r2SCAN predicts that SrNiSn (C2/m) has an electron occupation of the 3d subshell per nickel atom of 9.0, a nickel 3d band centre (filled states only, Fermi level at zero) of -1.74 eV, an electron occupation of the 5s subshell per tin atom of 1.6, a tin 5s band centre (filled states only, Fermi level at zero) of -7.56 eV, an electron occupation of the 5p subshell per tin atom of 3.5 and a tin 5p band centre (filled states only, Fermi level at zero) of -2.43 eV.
r2SCAN predicts that Ba2NiPtN (P4/mmm, No. 123) has an electron occupation of the 5p subshell per barium atom of 6.0, a barium 5p band centre (filled states only, Fermi level at zero) of -13.33 eV, an electron occupation of the 3d subshell per nickel atom of 8.6, a nickel 3d band centre (filled states only, Fermi level at zero) of -2.17 eV, an electron occupation of the 5d subshell per platinum atom of 9.5 and a platinum 5d band centre (filled states only, Fermi level at zero) of -2.04 eV.
r2SCAN predicts that Sr2Pd2In (Fdd2, No. 43) has an electron occupation of the 4d subshell per palladium atom of 9.6, a palladium 4d band centre (filled states only, Fermi level at zero) of -2.76 eV, an electron occupation of the 5s subshell per indium atom of 1.4, an indium 5s band centre (filled states only, Fermi level at zero) of -5.59 eV, an electron occupation of the 5p subshell per indium atom of 2.7 and an indium 5p band centre (filled states only, Fermi level at zero) of -1.90 eV.
r2SCAN gives YGa5Al (P4/mmm, No. 123) an electron occupation of the 4d subshell per yttrium atom of 2.5, an yttrium 4d band centre (filled states only, Fermi level at zero) of -2.50 eV, an electron occupation of the 4s subshell per gallium atom of 1.1, a gallium 4s band centre (filled states only, Fermi level at zero) of -5.96 eV, an electron occupation of the 4p subshell per gallium atom of 1.9 and a gallium 4p band centre (filled states only, Fermi level at zero) of -3.28 eV.
r²SCAN+U predicts that SrCu3Hf4O12 (Im-3, No. 204) has an electron occupation of the 3d subshell per copper atom of 9.2, a copper 3d band centre (filled states only, valence band top at zero) of -3.31 eV, an electron occupation of the 5d subshell per hafnium atom of 1.7, a hafnium 5d band centre (filled states only, valence band top at zero) of -3.40 eV, an electron occupation of the 2p subshell per oxygen atom of 5.0 and an oxygen 2p band centre (filled states only, valence band top at zero) of -2.43 eV.
r²SCAN+U gives TiF3 (titanium trifluoride) (C2/c, No. 15) an electron occupation of the 3d subshell per titanium atom of 1.9, a titanium 3d band centre (filled states only, valence band top at zero) of -3.63 eV, an electron occupation of the 2p subshell per fluorine atom of 5.6 and a fluorine 2p band centre (filled states only, valence band top at zero) of -5.87 eV.
r²SCAN+U gives CeZrV2O6 (R3, No. 146) an electron occupation of the 5d subshell per cerium atom of 1.2, a cerium 5d band centre (filled states only, valence band top at zero) of -5.45 eV, an electron occupation of the 4f subshell per cerium atom of 1.2, a cerium 4f band centre (filled states only, valence band top at zero) of -0.40 eV, an electron occupation of the 4d subshell per zirconium atom of 1.8 and a zirconium 4d band centre (filled states only, valence band top at zero) of -5.83 eV.
r²SCAN+rVV10 predicts that Sr2CeNpS6 (P21/c) has an electron occupation of the 3p subshell per sulfur atom of 4.8 and a sulfur 3p band centre (filled states only, valence band top at zero) of -1.93 eV.
r2SCAN gives La2IrAl3 (R-3m) an electron occupation of the 5d subshell per lanthanum atom of 2.4, a lanthanum 5d band centre (filled states only, Fermi level at zero) of -2.32 eV, an electron occupation of the 4f subshell per lanthanum atom of 0.2, a lanthanum 4f band centre (filled states only, Fermi level at zero) of -1.49 eV, an electron occupation of the 5d subshell per iridium atom of 8.0 and an iridium 5d band centre (filled states only, Fermi level at zero) of -2.45 eV.
r2SCAN predicts that orthorhombic cadmium stannate has an electron occupation of the 4d subshell per cadmium atom of 9.9, a cadmium 4d band centre (filled states only, valence band top at zero) of -6.41 eV, an electron occupation of the 5s subshell per tin atom of 0.7, a tin 5s band centre (filled states only, valence band top at zero) of -6.04 eV, an electron occupation of the 5p subshell per tin atom of 0.9 and a tin 5p band centre (filled states only, valence band top at zero) of -3.44 eV.
r2SCAN gives K2NiP2 (Cmcm) an electron occupation of the 3p subshell per potassium atom of 6.0, a potassium 3p band centre (filled states only, valence band top at zero) of -15.42 eV, an electron occupation of the 3d subshell per nickel atom of 8.9, a nickel 3d band centre (filled states only, valence band top at zero) of -1.69 eV, an electron occupation of the 3p subshell per phosphorus atom of 4.0 and a phosphorus 3p band centre (filled states only, valence band top at zero) of -3.43 eV.
r²SCAN+rVV10 gives C10H8N2O2 (C2/c) an electron occupation of the 2p subshell per carbon atom of 2.8, a carbon 2p band centre (filled states only, valence band top at zero) of -5.19 eV, an electron occupation of the 1s subshell per hydrogen atom of 0.7, a hydrogen 1s band centre (filled states only, valence band top at zero) of -6.16 eV, an electron occupation of the 2p subshell per oxygen atom of 4.5 and an oxygen 2p band centre (filled states only, valence band top at zero) of -2.48 eV.
r²SCAN+rVV10 predicts that Sr2BiF (Cmce, No. 64) has an electron occupation of the 6s subshell per bismuth atom of 1.8, a bismuth 6s band centre (filled states only, valence band top at zero) of -10.06 eV, an electron occupation of the 6p subshell per bismuth atom of 4.9, a bismuth 6p band centre (filled states only, valence band top at zero) of -1.53 eV, an electron occupation of the 2p subshell per fluorine atom of 5.8 and a fluorine 2p band centre (filled states only, valence band top at zero) of -7.53 eV.
r²SCAN+U predicts that Sr3MnHf2O9 (P-3m1) has an electron occupation of the 3d subshell per manganese atom of 4.7, a manganese 3d band centre (filled states only, valence band top at zero) of -3.83 eV, an electron occupation of the 5d subshell per hafnium atom of 1.8, a hafnium 5d band centre (filled states only, valence band top at zero) of -3.19 eV, an electron occupation of the 2p subshell per oxygen atom of 5.1 and an oxygen 2p band centre (filled states only, valence band top at zero) of -2.12 eV.
r2SCAN gives NbRuAs (Pnma, No. 62) an electron occupation of the 4d subshell per niobium atom of 4.3, a niobium 4d band centre (filled states only, Fermi level at zero) of -2.87 eV, an electron occupation of the 4d subshell per ruthenium atom of 7.3, a ruthenium 4d band centre (filled states only, Fermi level at zero) of -2.88 eV, an electron occupation of the 4s subshell per arsenic atom of 1.4 and an arsenic 4s band centre (filled states only, Fermi level at zero) of -12.92 eV.
r2SCAN gives TiNiPdIn (F-43m) an electron occupation of the 3d subshell per titanium atom of 2.8, a titanium 3d band centre (filled states only, Fermi level at zero) of -2.17 eV, an electron occupation of the 3d subshell per nickel atom of 8.9, a nickel 3d band centre (filled states only, Fermi level at zero) of -1.86 eV, an electron occupation of the 4d subshell per palladium atom of 9.2 and a palladium 4d band centre (filled states only, Fermi level at zero) of -3.87 eV.